Simulation summary

Co₆Fe₃Al₂In (space group Immm, #71), ε_[100] = -2.25%, uniaxial by DFT-HSE06 => theoretical E_gap 0.0 eV
YbPdAs (space group P-62m), at 2 GPa by DFT-HSE06 (remark: 4f levels left out) => theoretical E_gap 0.0 eV
In₃CdBi (space group P2₁/m, #11) by AM05 => theoretical E_gap 0.0 eV
C₄H₁₁NO₂S (space group Pmn2₁, #31), [100], [001] shear strain component = +3.38% by GW (G₀W₀@HSE06) => theoretical E_gap 9.4 eV
Zr₄SiN₅ (space group R-3m, #166) by WC => theoretical E_gap 0.0 eV
SrLa2TiO6 (space group R-3) by DFT-r2SCAN => theoretical E_gap 3.6 eV
Pd3Pt2Ni3 (space group R3m), at 8 GPa by DFT-r2SCAN => theoretical E_gap 0.0 eV
ScPdSn (space group P-62m), -2% uniaxial strain along [0001] by WC => theoretical E_gap 0.0 eV
K₂SeCl₂Br₄ (space group I4/m, #87) by DFT-HSE06 => theoretical E_gap 2.8 eV
InNiGaF₆ (space group P312, #149) by DFT-HSE06 => theoretical E_gap 4.6 eV
Sr₃ZrTi₂O₉ (space group P-3m1, #164), at the lattice parameters of Ba₃ZrTi₂O₉ by evGW0@r²SCAN => theoretical E_gap 4.1 eV
chalcopyrite CdGeP2 (space group I-42d), +0.8% biaxial strain in the (110) plane by DD-r²SCANH => theoretical E_gap 1.6 eV [measured: CdGeP2 (chalcopyrite, I-42d): band gap = 1.72 eV (300 K, direct, undoped)]
Hg3SeTe2 (space group Cm), Imm2 order by DFT-HSE06 => theoretical E_gap 0.0 eV
Y2O2Te (space group I4/mmm) by DFT-PBEsol => theoretical E_gap 1.0 eV
ZrTiV₃Ir (space group R3m, #160) by HSE03 => theoretical E_gap 0.0 eV
pyrite TiO₂ by evGW@r²SCAN => theoretical E_gap 3.0 eV [measured: TiO2 (TiO2(B)): band gap = 3.0 eV (n-type)]